Calculated properties

Compound & Space group & Case & Method & Remark & Result \\
\hline
Cd(C$_{2}$H$_{6}$OS)$_{2}$(SCN)$_{2}$ & #2 & mobile electrons & r2SCAN with spin–orbit coupling & - & (S²σ/τ)_max at room temperature 10 ×10¹⁰ W/(m K² s); (S²σ/τ)_max at T = 600 K 16 ×10¹⁰ W/(m K² s); (S²σ/τ)_max at T = 900 K 19 ×10¹⁰ W/(m K² s) \\
Tb(SO$_{4}$)F·H$_{2}$O & #14 & - & r²SCAN & - & vibrational free energy at 50 K 129 meV per atom; vibrational free energy at 100 K 128 meV per atom; vibrational free energy at 200 K 120 meV per atom; vibrational free energy at 298 K 105 meV per atom; vibrational free energy at 600 K 32 meV per atom; vibrational free energy at 1000 K -114 meV per atom \\
BaSr2Bi2 & P-3m1 & - & r2SCAN with spin–orbit coupling & The undoped crystal's own electrons and holes change the coefficient by 10 μV/K or more up to 10¹⁸ per cm³ at 900 K, and the second set's often at heavier doping and lower temperature too. Those values hang on the gap, and on giving electrons and holes the same relaxation time. r2SCAN usually makes a gap too narrow. HSE06 gives these bands a gap of 1.01 eV & intrinsic a-axis thermopower at 600 K -565 uV/K; intrinsic a-axis thermopower at 900 K -389 uV/K; thermoelectric power of the undoped crystal parallel to the c axis at 600 K 83 uV/K; thermoelectric power of the undoped crystal parallel to the c axis at 900 K -185 uV/K \\
GeO$_{8}$Ti$_{3}$ & #21 & temp. 300 K & r²SCAN & - & a-axis κ$_{ph}$ within one 100 nm crystallite 9.1 W/m·K; grain-interior phonon thermal conductivity parallel to b at 100 nm grain size 4.7 W/m·K; single-grain lattice thermal conductivity κ$_{l}$ (c axis, 100 nm grain) 8.9 W/m·K \\